Simulation summary

Formula, Symmetry, Case, Method, Remark, Result
Ca2CO4, "Pnma, #62", -, GGA-PBEsol, -, electron effective mass 0.80 electron masses
ordered ScSbSe1.5Te1.5, "Pm, #6", -, r2SCAN meta-GGA, "doubtful: the cells may differ in a second way, such as a distortion that only some of them made, so their differences needn't come from the stated change", density 5.339 g/cm³; mean distance to the nearest neighbour 2.750 Å; lattice constant a 7.048 Å; lattice constant b 4.087 Å; lattice constant c 10.60 Å; β of the conventional cell 103.9 °
ZnNi3O4, "Pm-3n, #223", -, CHGNet 0.3.0 (machine-learned potential), -, volume 10 Å³ per atom
Ag2MnGaSe4, Aem2, -, TM, doubtful: it includes the strain energy of another functional's geometry, energy relative to the I-4 order 17.56 meV/atom
ordered Ba0.5Sr0.5GeSe2, "P2/m, #10", lattice parameters set to BaSrSn2Se4 values, DD-PBE0, -, calculated smallest direct gap 1.840 eV
Ca4Mg2As2BiSb, "Cm, #8", "ε_[001] = +1%, uniaxial", HSE06 hybrid DFT, -, calculated band gap 1.6 eV
ordered Cd2SnS1.5Se1.5, "Cm, #8", -, GGA-PBEsol, -, lowest optical phonon at the zone centre (negative if imaginary) 43.91 cm⁻¹
InGa4AsPSb3, P1, -, MS2, doubtful: it includes the strain energy of another functional's geometry, formation energy -0.2 eV per atom
Hf2FeN, "R-3m, #166", -, TPSS, -, density of states within about 0.2 eV of the Fermi level 0.451 states/eV per atom; mean Fermi velocity 3.376 10⁵ m/s; spin polarisation near the Fermi level 16.06 %; largest spin moment on one atom 1.641 μB
UBi2O6, "P-3m1, #164", "(0001)-plane biaxial strain: +1.5%, cell clamped out of plane", GGA-PBEsol, without LO-TO splitting, highest zone-center phonon 627 cm⁻¹
GaBP2, "P3m1, #156", ε_biax = -0.8% in the (11-20) plane, PET-MAD-S 1.6 (machine-learned potential), -, volume 16 Å³ per atom
SrCa7Ni4, P1, "+4.5% biaxial strain in the (100) plane, other dimensions held", r²SCAN+rVV10, -, density of states within about 0.4 eV of the Fermi level 0.826 states/eV per atom